[PBE+D3(BJ)] HfZr3Se8 in P-3m1, +1.6% biaxial strain in the (0001) plane, other dimensions held: lowest optical phonon frequency at Γ (imaginary shown as negative) = 57.02 cm^-1
[r²SCAN+D3(BJ)] Al4TeSeS2 in P3m1: lowest optical phonon frequency at Γ (imaginary shown as negative) = 22.09 cm^-1
[PET-OMat-S (machine-learned potential)] Hf3Nb3SnSb in R3: lowest optical phonon frequency at Γ (imaginary shown as negative) = 77.05 cm^-1
[CHGNet 0.3.0 (machine-learned potential)] PtNiAl2 in P4/mmm, strained +2.25% in shear between [010] and [001]: lowest optical phonon frequency at Γ (imaginary shown as negative) = 86.80 cm^-1
[SevenNet-0 (machine-learned potential)] NaCl-type ScSb, +2% axial strain along [001] at fixed cross-section: lowest optical phonon frequency at Γ (imaginary shown as negative) = 118.5 cm^-1
[DFT-PBE] SiGe in I-4m2, (001)-plane biaxial strain: -2.4%: lowest optical phonon frequency at Γ (imaginary shown as negative) = 87.88 cm^-1
[DFT-r2SCAN] TaNbC2 in P-3m1, same cell size and shape as TaMoC2: lowest optical phonon frequency at Γ (imaginary shown as negative) = -34.69 cm^-1
[SevenNet-0 (machine-learned potential)] Ta3Mo3N4 in P4mm, uniaxially strained by +0.5% along [110]: lowest optical phonon frequency at Γ (imaginary shown as negative) = 28.84 cm^-1
[DFT (LDA)] Ba2PCl in R-3m, +3% uniaxial strain along [1-100]: lowest optical phonon frequency at Γ (imaginary shown as negative) = 75.28 cm^-1
[DFT (LDA)] D022 TiAl3 in I4/mmm: lowest optical phonon frequency at Γ (imaginary shown as negative) = 206.8 cm^-1
[DFT-PBE] SrAl4 in I4/mmm, -1.5% uniaxial strain along [001]: lowest optical phonon frequency at Γ (imaginary shown as negative) = 51.84 cm^-1
[DFT (LDA)] GeSi5 in I-4m2: lowest optical phonon frequency at Γ (imaginary shown as negative) = 107.9 cm^-1
[DFT-PBE] TiRuO4 in P-42_1m: lowest optical phonon frequency at Γ (imaginary shown as negative) = 96.88 cm^-1
[DFT-r2SCAN] L12 AuCu3: lowest optical phonon frequency at Γ (imaginary shown as negative) = 117.1 cm^-1
[SevenNet-l3i5 (machine-learned potential)] TiAl3N4 in P-43m: lowest optical phonon frequency at Γ (imaginary shown as negative) = 214.2 cm^-1
[DFT-PBEsol] γ-MgH2 in Pbcn, input cell of Pbcn symmetry: lowest optical phonon frequency at Γ (imaginary shown as negative) = 176.8 cm^-1, average ε∞ = 4.296, directionally averaged long-wavelength refractive index = 2.073 [lab value: MgH2 (P42/mnm): refractive index = 1.96 (at 589 nm, greatest principal value)]
[DFT-PBE] Zr2Cd in I4/mmm: lowest optical phonon frequency at Γ (imaginary shown as negative) = 93.77 cm^-1
[PET-OMAD-S (machine-learned potential)] HfZrNbN3 in P3m1: lowest optical phonon frequency at Γ (imaginary shown as negative) = 120.1 cm^-1
[r²SCAN+D3(BJ)-ATM] SrCaTi2O6 in I-42m, (001)-plane biaxial strain: -1.2%: lowest optical phonon frequency at Γ (imaginary shown as negative) = -28.78 cm^-1, average ε∞ = 5.637, directionally averaged long-wavelength refractive index = 2.374, optical anisotropy Δn (ne − no) = -0.007
[revPBE+D3(BJ)] As2Se3 in C2/m: lowest optical phonon frequency at Γ (imaginary shown as negative) = 61.96 cm^-1
[DFT-PBEsol] HfSiO4 in P2: lowest optical phonon frequency at Γ (imaginary shown as negative) = 46.97 cm^-1, average ε∞ = 2.948, directionally averaged long-wavelength refractive index = 1.717 [lab value: HfSiO4 (phase not stated): electronic permittivity = 3.8]
[CHGNet 0.3.0 (machine-learned potential)] Sc3AlN4 in Cmmm, -1% uniaxial strain along [001]: lowest optical phonon frequency at Γ (imaginary shown as negative) = -124.0 cm^-1
[SevenNet-0+D3(BJ) (machine-learned potential)] Ga3AlAs4 in P3m1: lowest optical phonon frequency at Γ (imaginary shown as negative) = 47.40 cm^-1
[PET-OMat-S+D3(BJ) (machine-learned potential)] w-BN in P63mc: lowest optical phonon frequency at Γ (imaginary shown as negative) = 460.2 cm^-1
[MACE-MPA-0 (machine-learned potential)] CdSc2SnO6 in P-6m2: lowest optical phonon frequency at Γ (imaginary shown as negative) = -214.9 cm^-1
[MACE-MPA-0 (machine-learned potential)] HfZr2Se6 in Immm: lowest optical phonon frequency at Γ (imaginary shown as negative) = 55.54 cm^-1
[PET-OMat-S (machine-learned potential)] Y2Sc4GaN7 in R3m: lowest optical phonon frequency at Γ (imaginary shown as negative) = 61.85 cm^-1
[PBE+rVV10L] antifluorite Mg2Ge in Fm-3m: lowest optical phonon frequency at Γ (imaginary shown as negative) = 211.9 cm^-1
[DFT-PBEsol] InGaO3 in R3c: lowest optical phonon frequency at Γ (imaginary shown as negative) = 129.3 cm^-1
[DFT-PBEsol] MoWO6 in P4/mmm, (001) plane strained biaxially by +1.5%, remaining dimensions unchanged: lowest optical phonon frequency at Γ (imaginary shown as negative) = -421.7 cm^-1
[r²SCAN+D3(BJ)-ATM] alpha-SnO, (001)-plane biaxial strain: +1.5%: lowest optical phonon frequency at Γ (imaginary shown as negative) = 111.6 cm^-1
[PET-MAD-S 1.6 (machine-learned potential)] Ge2Si in C2/m, +1% biaxial strain in the (001) plane, other dimensions held: lowest optical phonon frequency at Γ (imaginary shown as negative) = 92.27 cm^-1